Compound; Symmetry; Method; Result
Sc₃PdPtIn₃; P6̄; r²SCAN; "nearest neighbours (Sc–Pt) 2.76 Å; nearest neighbours (Sc–Pd) 2.84 Å; nearest neighbours (Pd–In) 2.90 Å"
CaYAu₃; Cmcm; r²SCAN; "nearest neighbours (Au–Au) 2.69 Å; nearest neighbours (Ca–Au) 2.96 Å; nearest neighbours (Y–Au) 3.13 Å"
TiVZn₆; P6̄m2; r²SCAN; "nearest neighbours (Zn–Zn) 2.67 Å; nearest neighbours (Ti–Zn) 2.69 Å; nearest neighbours (V–Zn) 2.69 Å"
Sc₆Rh₂Al; Immm; r²SCAN; "nearest neighbours (Sc–Rh) 2.54 Å; nearest neighbours (Sc–Al) 2.90 Å"
Pu₂Rh₃Si; R3̄m; r²SCAN; "nearest neighbours (Rh–Si) 2.50 Å; nearest neighbours (Pu–Pu) 2.78 Å"
SrEuCl₂F₂; P4mm; r²SCAN; "nearest neighbours (Sr–F) 2.49 Å; nearest neighbours (Eu–F) 2.50 Å; nearest neighbours (Eu–Cl) 3.07 Å"
Fe₁₇Ni₁₂; I4̄3m; r²SCAN; "nearest neighbours (Ni–Ni) 2.31 Å; nearest neighbours (Fe–Ni) 2.34 Å; nearest neighbours (Fe–Fe) 2.49 Å"
RbAg₂F₅; C2/c; r²SCAN; "nearest neighbours (Ag–F) 2.04 Å; nearest neighbours (Rb–F) 2.88 Å"
Cs2CoFeSe4; Fddd; r²SCAN+rVV10; "nearest neighbours (Co–Se) 2.33 Å; nearest neighbours (Fe–Se) 2.35 Å; nearest neighbours (Cs–Se) 3.64 Å"
Ca₂PtZn; P2₁/m; r²SCAN; "nearest neighbours (Pt–Zn) 2.54 Å; nearest neighbours (Ca–Pt) 3.03 Å; nearest neighbours (Ca–Zn) 3.03 Å"
Cm₂SiBr₂; P3̄m1; r²SCAN+rVV10; "nearest neighbours (Cm–Si) 2.91 Å; nearest neighbours (Cm–Br) 3.00 Å"
WNi₃Zn₂; P4/mmm; r²SCAN; "nearest neighbours (Ni–Zn) 2.49 Å; nearest neighbours (W–Ni) 2.62 Å"
Ag2CrSe2F; Pmmn; r²SCAN; "nearest neighbours (Ag–F) 2.42 Å; nearest neighbours (Cr–Se) 2.52 Å"
Sc₅Pd₂Al₄; Pbam; r²SCAN; "nearest neighbours (Sc–Pd) 2.68 Å; nearest neighbours (Pd–Al) 2.75 Å; nearest neighbours (Sc–Al) 2.96 Å"
CuGaAl₂; P4/mmm; r²SCAN; "nearest neighbours (Cu–Al) 2.58 Å; nearest neighbours (Ga–Ga) 2.79 Å"
Ag₃BiF₇; Cm; r²SCAN; "nearest neighbours (Bi–F) 2.14 Å; nearest neighbours (Ag–F) 2.16 Å"
Tl₃AcPu₂Se₆; C2/m; r²SCAN+rVV10; "nearest neighbours (Pu–Se) 2.93 Å; nearest neighbours (Ac–Se) 3.08 Å; nearest neighbours (Tl–Se) 3.25 Å"
SrIr₆SiSb₃; P6̄m2; r²SCAN; "nearest neighbours (Ir–Si) 2.43 Å; nearest neighbours (Ir–Sb) 2.61 Å; nearest neighbours (Sr–Sb) 3.18 Å"
CePd₆Cd; P4/mmm; r²SCAN; "nearest neighbours (Pd–Pd) 2.84 Å; nearest neighbours (Ce–Pd) 2.86 Å; nearest neighbours (Pd–Cd) 2.86 Å"
TaPd₆Cu₅; Cmmm; r²SCAN; "nearest neighbours (Pd–Cu) 2.62 Å; nearest neighbours (Ta–Pd) 2.65 Å"
Nb2Ru3Ge2; R3m; r²SCAN; "nearest neighbours (Nb–Ru) 2.56 Å; nearest neighbours (Ru–Ge) 2.56 Å"
CuZnV₂O₇; C2; r²SCAN; "nearest neighbours (V–O) 1.65 Å; nearest neighbours (Cu–O) 1.90 Å; nearest neighbours (Zn–O) 1.97 Å"
FrRbI₂; R3̄m; r²SCAN+rVV10; "nearest neighbours (Rb–I) 3.67 Å; nearest neighbours (Fr–I) 3.89 Å"
CuMn₂Te₄; Fd3̄m; r²SCAN+rVV10; "nearest neighbours (Cu–Te) 2.53 Å; nearest neighbours (Mn–Te) 2.75 Å"